Computed values

PtNi₃Ge₄ in Pm, Cu_Ni center (site 2 of 3), 8.33% Cu-doped by r²SCAN => electronic density of states near the Fermi level (within about 0.4 eV) 0.327 states/eV per atom
A15 trichromium silicide, Pd_Si center, site fraction 1/8 by PBEsol => electronic density of states near the Fermi level (within about 0.4 eV) 0.703 states/eV per atom
TiPt₂Ga in Pmmn, Al_Ga center, site fraction 1/8 by PBEsol => electronic density of states near the Fermi level (within about 0.4 eV) 0.572 states/eV per atom
La₈Ir₃Te₄Se in R3̄m, Laᵢ⁰ center, 32 atoms per supercell by r²SCAN+rVV10+SOC => electronic density of states near the Fermi level (within about 0.4 eV) 0.663 states/eV per atom